Computed values

## amorphous SiO₂ with 4.1×10¹⁴ OH/cm², thiophene adsorbed, 1.45 nm² cell
ωB97M-V//r2SCAN+rVV10 results
remark: not checked against measurements; one patch of a glass that a learned potential made; the reference surface relaxed to a lower form; the slab has a lower form
energy change on adsorption of the intact molecule (negative if bound): -0.71 eV

## amorphous Al₂O₃ with 7.2×10¹⁴ OH/cm², MoOCl4 adsorbed on a full inhibitor layer of butylphosphonic acid (bound by BuPO3H2 + OH* → PC4H10O3* + H2O; 5.4 per nm²), 1.11 nm² cell
optB88-vdW//r2SCAN+rVV10 results
remark: not checked against measurements; one patch of a glass that a learned potential made; the reference layer relaxed to a lower form; the slab has a lower form
energy change on adsorption of the intact molecule (negative if bound): -0.68 eV